DFT results

TiVGe2 in P4/mmm | LDA (remark: without LO-TO splitting) | highest optical phonon frequency at Γ 333 cm^-1
NbCu in P6_3/mmc | PBEsol | ⟨vF⟩ 2.880 10⁵ m/s